At the MACE-MPA-0 (machine-learned potential) level, Ba₄PtP (space group P2/m, #10) (-1% isotropic strain within the (010) plane) shows a V/N of 48.1 Å3/atom.

According to optPBE-vdW, B2 rhodium aluminide (+1% isotropic strain within the (111) plane) has a V/N of 13.8 Å3/atom.

At the r²SCAN level, LaAu₄Pd (space group F4̄3m, #216) shows a V/N of 20.0 Å3/atom.

According to MS0, Hf2N (space group P42/mnm) has a V/N of 15.1 Å3/atom.

According to r²SCAN, La₂ZrN₃ (space group P3̄m1, #164) has a V/N of 15.8 Å3/atom.

At the r²SCAN level, Pd₂In₂Sn (space group P3̄m1, #164) shows a V/N of 20.3 Å3/atom.

At the r²SCAN level, Ga₅As₄Sb (space group Cm, #8) shows a V/N of 23.9 Å3/atom.

At the r²SCAN+D3(BJ) level, BSe (space group R-3m) (at 1 GPa) shows a V/N of 15.7 Å3/atom.

At the r²SCAN level, PtPd2 (space group Cmcm) (-3% uniaxial strain along [001]) shows a V/N of 15.0 Å3/atom.

At the HSE06 level, Ta₃Mo₅ (space group Amm2, #38) shows a V/N of 16.3 Å3/atom.

According to optB88-vdW, Pb₄SeS₂Te (space group Pmmm, #47) has a V/N of 31.1 Å3/atom.

At the PBEsol level, CsO₃Br (space group R3m, #160) shows a V/N of 19.6 Å3/atom.